{"formula": "SrSnO3", "sg": "P4/mmm", "case": "on the lattice of SrTiO3", "xc": "DFT (PBE)", "computed VBM–CBM gap [eV]": 2.62, "experiment": "unstrained SrSnO3 (Pnma): band gap = 3.93 eV"}
{"formula": "TiNiGe2", "sg": "Pmn21, orthorhombic", "case": "(001) in-plane biaxial strain of -2.25%, no out-of-plane cell relaxation", "xc": "DFT (PBEsol)", "computed VBM–CBM gap [eV]": 0.00}